Computed values

a-In2O3–SnO2–GeO2 (53.8 mol% In2O3, 38.5 mol% SnO2, 7.7 mol% GeO2) | r²SCAN+rVV10 (remark: a learned potential made the glass) | harmonic heat capacity (100 K) 0.165 J/(g K) | harmonic heat capacity (150 K) 0.238 J/(g K) | harmonic heat capacity (200 K) 0.295 J/(g K) | harmonic heat capacity (250 K) 0.337 J/(g K) | harmonic heat capacity (300 K) 0.367 J/(g K) | harmonic heat capacity (400 K) 0.405 J/(g K)
amorphous Si66N34 at 2.391 g/cm³ | r²SCAN with HSE06's shift (remark: a learned potential made the glass; this method failed a lab check: refractive index) | refractive index at 633 nm 3.224
a-SiO2–MgO–Al2O3 (87.6 mol% SiO2, 9.3 mol% MgO, 3.1 mol% Al2O3) | r2SCAN (remark: a learned potential made the glass) | static dielectric constant 4.336
a-O71.43Ta28.57, Au interstitial, mean over sites | HSE06 (remark: this method failed its lab check; a learned potential made the glass) | transition level above valence band (+3/+2) 1.88 eV | transition level below conduction band (+3/+2) 3.00 eV | transition level above valence band (+2/+1) 1.39 eV | transition level below conduction band (+2/+1) 3.50 eV | transition level above valence band (+1/0) 4.10 eV | transition level below conduction band (+1/0) 0.78 eV
a-Al2O3–B2O3–SiO2 (45 mol% Al2O3, 21.7 mol% B2O3, 33.3 mol% SiO2) | r²SCAN+rVV10 (remark: a learned potential made the glass) | electronic dielectric constant 2.47 | static dielectric constant 6.11
a-In6Ge23Se71 (at.%) | r²SCAN+rVV10 (remark: a learned potential made the glass; its conductivities tend to be high) | Cahill-Pohl minimum thermal conductivity at 300 K 0.25 W/(m K) | Cahill-Pohl minimum thermal conductivity at high temperature 0.26 W/(m K) | longitudinal speed of sound 2.17 km/s | transverse speed of sound 1.17 km/s
a-C63H18N6Si13 (mass density 2.643 g cm⁻³) | r²SCAN+rVV10 (remark: a learned potential made the glass) | Young's modulus 285.756 GPa | mean coordination 3.522 | mean bond length 1.615 Å | formation energy 0.259 eV/atom | pressure 10.280 GPa
a-Zr0.41Hf0.33La0.26O1.5N0.24 | r2SCAN (remark: a learned potential made the glass) | static dielectric constant 24.768
amorphous Ta75La19Zn6 oxide | r²SCAN+rVV10 (remark: a learned potential made the glass) | harmonic heat capacity (500 K) 0.353 J/(g K) | harmonic heat capacity (600 K) 0.366 J/(g K)
a-Sb58Se42 (at.%) | r²SCAN+rVV10 (remark: a learned potential made the glass) | harmonic heat capacity (100 K) 0.191 J/(g K) | harmonic heat capacity (150 K) 0.215 J/(g K) | harmonic heat capacity (200 K) 0.225 J/(g K) | harmonic heat capacity (250 K) 0.230 J/(g K) | harmonic heat capacity (300 K) 0.233 J/(g K) | harmonic heat capacity (400 K) 0.236 J/(g K)
a-SiO2–Y2O3–Al2O3–Sc2O3 (62.1 mol% SiO2, 26.9 mol% Y2O3, 5.5 mol% Al2O3, 5.5 mol% Sc2O3) | r2SCAN (remark: a learned potential made the glass) | calculated gap with tail states 4.623 eV
a-HfO2–SiO2–Al2O3 (77.1 mol% HfO2, 18.8 mol% SiO2, 4.2 mol% Al2O3) | r2SCAN (remark: a learned potential made the glass) | static dielectric constant 13.294